DFT results

crystal & space group & theory & result \\
\hline
orthorhombic La2Cu3Au & Fmmm, orthorhombic & r2SCAN meta-GGA & number of 5d electrons per gold atom in filled states 9.6; normalized first moment of the occupied Au 5d projected density of states about E_F -5.25 eV \\
monoclinic Ca2MnZrO6 & P2_1/c, monoclinic & r²SCAN+U & energy above hull (E_hull) 3 meV per atom; D_calc 4.61 g/cm3 \\
monoclinic Ba3PtAu & C2/m, monoclinic & r2SCAN meta-GGA & L* value 66; colour parameter a* 9; CIELAB b* 14; chroma (C*_ab) 17 \\
triclinic C16H24CdN8O8 & P-1, triclinic & r2SCAN meta-GGA & r²SCAN energy gap without spin-orbit interaction 3.23 eV \\